Calculated properties

compound	case	theory	remark	thermochemical threshold energy at 0 K [eV]
the gas-phase dissociative electron attachment e⁻ + CrCp(CO)2(NO) → CrCp(CO)2⁻ + NO	-	ωB97M-V//ωB97X-D3(BJ)	not checked against measurements; the double hybrid and the other functionals disagree; a ground state's spin is unsure; spin-contaminated	1.17
the gas-phase ion-pair formation e⁻ + YH(NMe2)2 → YH(NMe2)⁻ + NMe2⁺ (rearranged) + e⁻	-	B2GP-PLYP-D3(BJ)//ωB97X-D3(BJ)	not checked against measurements	8.72
the gas-phase dissociative electron attachment e⁻ + GaCpMe2 → GaCpMe + CH3⁻	-	CCSD(T)//ωB97X-D3(BJ)	not checked against measurements	3.10
gas-phase dissociative electron attachment e⁻ + VCl3(NHtBu) → VCl3 + NHtBu⁻	-	ωB97M-V//ωB97X-D3(BJ)	not checked against measurements	2.02
gas-phase dissociative electron attachment e⁻ + S(OtBu)2 → S(OtBu)⁻ + OtBu	-	B2GP-PLYP-D3(BJ)//ωB97X-D3(BJ)	not checked against measurements	1.21
gas-phase dissociative electron attachment e⁻ + Cu(OH)(iPr-amd) → Cu(OH) + iPr-amd⁻	iPr-amd: N,N'-diisopropylacetamidinato	ωB97M-V//ωB97X-D3(BJ)	not checked against measurements	0.87
the gas-phase dissociative electron attachment e⁻ + SiCl3(hfac) → SiCl3⁻ + hfac	hfac: hexafluoroacetylacetonato	r²SCAN-D4//ωB97X-D3(BJ)	not checked against measurements	1.22
gas-phase dissociative electron attachment e⁻ + NbF5(SMe2) → NbF4(SMe2) + F⁻	-	r²SCAN-D4//ωB97X-D3(BJ)	not checked against measurements	2.33
the gas-phase dissociative electron attachment e⁻ + W(O)Et4 → W(O)Et3⁻ + C2H5	-	B2GP-PLYP-D3(BJ)//ωB97X-D3(BJ)	not checked against measurements	1.20
gas-phase ion-pair formation e⁻ + GeMe3(NiPr2) → GeMe2(NiPr2)⁺ + CH3⁻ + e⁻	-	B2GP-PLYP-D3(BJ)//ωB97X-D3(BJ)	not checked against measurements	8.66
gas-phase dissociative ionization e⁻ + Nb(O)HEt2 → Nb(O)Et2 + H⁺ + 2 e⁻	-	CCSD(T)//ωB97X-D3(BJ)	not checked against measurements; some of this molecule's thresholds have a large triples correction	16.68
the gas-phase dissociative ionization e⁻ + HfCl2(OMe)2 → HfCl2(OMe) + OCH3⁺ (rearranged) + 2 e⁻	-	CCSD(T)//ωB97X-D3(BJ)	not checked against measurements	12.48
NiPr2⁺ (rearranged structure) + SbH2⁻ ion-pair channel of electron collisions with SbH2(NiPr2) in the gas phase	-	B2GP-PLYP-D3(BJ)//ωB97X-D3(BJ)	not checked against measurements	5.34
the gas-phase dissociative ionization e⁻ + CoCl2(thf) → CoCl(thf)⁺ + Cl + 2 e⁻	thf: tetrahydrofuran	r²SCAN-D4//ωB97X-D3(BJ)	not checked against measurements	10.78
gas-phase dissociative electron attachment e⁻ + PdCl2(tmeda) → PdCl(tmeda)⁻ (rearranged) + Cl	tmeda: tetramethylethylenediamine	r²SCAN-D4//ωB97X-D3(BJ)	not checked against measurements	2.59
gas-phase dissociative electron attachment e⁻ + NbCl4(NHtBu) → NbCl3(NHtBu)⁻ + Cl	-	PBE0-D3(BJ)//ωB97X-D3(BJ)	not checked against measurements	1.28
gas-phase dissociative ionization e⁻ + Hf(NMe2)3(OSiH3) → Hf(NMe2)2(OSiH3)⁺ + NMe2 + 2 e⁻	-	PBE0-D3(BJ)//ωB97X-D3(BJ)	not checked against measurements	9.60
dissociative ionization of BCl2(hmds) in the gas phase forming the BCl2⁺ fragment ion, neutral bis(trimethylsilyl)amido and 2 electrons	hmds: bis(trimethylsilyl)amido	B2GP-PLYP-D3(BJ)//ωB97X-D3(BJ)	not checked against measurements	12.96
gas-phase dissociative electron attachment e⁻ + ZnH(OSiMe3) → Zn(OSiMe3)⁻ + H	-	CCSD(T)//ωB97X-D3(BJ)	not checked against measurements	1.53
the gas-phase dissociative electron attachment e⁻ + LaCl3(PMe3) → LaCl2(PMe3) + Cl⁻	-	r²SCAN-D4//ωB97X-D3(BJ)	not checked against measurements	1.96
the gas-phase ion-pair formation e⁻ + Ru(PF3)5 → Ru(PF3)4⁺ + PF3⁻ + e⁻	-	ωB97M-V//ωB97X-D3(BJ)	not checked against measurements; the double hybrid and the other functionals disagree	9.59
the gas-phase dissociative ionization e⁻ + TiH(vinyl)3 → TiH(vinyl)2⁺ + C2H3 + 2 e⁻	-	r²SCAN-D4//ωB97X-D3(BJ)	not checked against measurements	9.47
gas-phase ion-pair formation e⁻ + Pt(CO)3(CNMe) → Pt(CO)3⁺ + CNMe⁻ (as loosely held pieces) + e⁻	CNMe: methyl isocyanide	B2GP-PLYP-D3(BJ)//ωB97X-D3(BJ)	not checked against measurements	9.83
the gas-phase dissociative electron attachment e⁻ + MgCl(NiPr2) → Mg(NiPr2) + Cl⁻	-	r²SCAN-D4//ωB97X-D3(BJ)	not checked against measurements	1.30